Simulation summary

- In2GaP2Sb (space group Imm2), (010) surface, 12.5 Å film: r2SCAN+D3(BJ) E_vac − E_CBM 3.67 eV
- Mg3ZrPt2 (space group Pmc2_1, no. 26), neutral C_i center, supercell of 24 atoms: r2SCAN-L electronic DOS in a window of about ±0.4 eV centered on the Fermi energy 0.426 states/eV per atom
- YHfNi(101) surface (space group P4/nmm, no. 129), thickness t = 14.6 Å: HSE06 (remark: doubtful: it includes the strain energy of another functional's geometry) E_surf 1.66 J/m²
- CsH2N (space group P1, no. 1), neutral V_Cs center, relative to the pure elements, supercell of 52 atoms: SCAN+rVV10 (remark: doubtful: it includes the strain energy of another functional's geometry) energy of formation 2.94 eV
- Ca3Ir2Ga (space group R-3c, no. 167): HSE06 electronic DOS in a window of about ±0.4 eV centered on the Fermi energy 0.416 states/eV per atom
- W2Mo13 (space group P-1), (010) surface, 12.8 Å film: r²SCAN (remark: doubtful: a label or description may not fit the structure that was computed) WF 4.10 eV
- Ni7GaAs2 (space group I4/mmm, no. 139), P_As center, 1 in every 10 substituted: r²SCAN electronic DOS in a window of about ±0.4 eV centered on the Fermi energy 0.550 states/eV per atom
- CsGdTe4(100) surface (space group P4/nbm, no. 125), thickness t = 10.2 Å: PBEsol computed energy gap 0.66 eV